compound	symmetry	case	method	remark	result	observed
Ca2TiPbO6	P4/mmm	-	SevenNet-0 (machine-learned potential)	-	lowest ω_opt(Γ) (< 0 if imaginary) -227.4 cm^-1	-
SnSi3	P3m1	+3.6% uniaxial strain along [1-100], other dimensions held	r2SCAN	-	lowest ω_opt(Γ) (< 0 if imaginary) 76.33 cm^-1	-
tetragonal anhydrous beryllium sulfate	-	pressurized to 4 GPa	PBE	-	lowest ω_opt(Γ) (< 0 if imaginary) 197.4 cm^-1; average ε∞ 2.502	-
SrCaHf2O6	P4/mmm	-	PBE	-	lowest ω_opt(Γ) (< 0 if imaginary) -190.1 cm^-1	-
rutile titanium(IV) oxide	P42/mnm	(001)-plane biaxial strain: +2.25%	PBE	-	lowest ω_opt(Γ) (< 0 if imaginary) -139.1 cm^-1; average ε∞ 7.771; isotropically averaged refractive index n(λ → ∞) 2.788	unstrained TiO2 (rutile, P42/mnm): electronic permittivity = 7.37 (weighted mean over directions), refractive index = 2.7 (in air)
MgBe2P2	P-3m1	-	SCAN	-	lowest ω_opt(Γ) (< 0 if imaginary) 206.9 cm^-1	-
Ga2CS	P3m1	-	PBEsol	-	lowest ω_opt(Γ) (< 0 if imaginary) 99.06 cm^-1; average ε∞ 8.212; isotropically averaged refractive index n(λ → ∞) 2.866	-
YAl2	Fd-3m	-	PBE	-	lowest ω_opt(Γ) (< 0 if imaginary) 156.0 cm^-1	-
trigonal tellurium	P3121	-	PET-OMAD-S (machine-learned potential)	-	lowest ω_opt(Γ) (< 0 if imaginary) 80.06 cm^-1	-
BiTaC2	R3m	-	PBE+D3(BJ)	-	lowest ω_opt(Γ) (< 0 if imaginary) 60.66 cm^-1	-
lithium aluminum ditelluride (LiAlTe2)	R3m	-	PET-OMat-S (machine-learned potential)	-	lowest ω_opt(Γ) (< 0 if imaginary) 35.87 cm^-1	-
CrNiSTe	P3m1	-	SevenNet-l3i5 (machine-learned potential)	doubtful: it relaxed to a cell whose proportions differ from the given one's by over 8%	lowest ω_opt(Γ) (< 0 if imaginary) -47.78 cm^-1	-
AlGa3P4	P-43m	(001)-plane biaxial strain: -2.4%	PBEsol	-	lowest ω_opt(Γ) (< 0 if imaginary) 90.62 cm^-1	-
antifluorite Li2S	Fm-3m	+3.6% biaxial strain in the (110) plane	PBE	-	lowest ω_opt(Γ) (< 0 if imaginary) 257.0 cm^-1; average ε∞ 3.856	-
Ga2SeS	R3m	-	LDA	-	lowest ω_opt(Γ) (< 0 if imaginary) 65.21 cm^-1	-
Ag5NiSn2	Pmm2	-	PET-OMat-S (machine-learned potential)	-	lowest ω_opt(Γ) (< 0 if imaginary) 12.81 cm^-1	-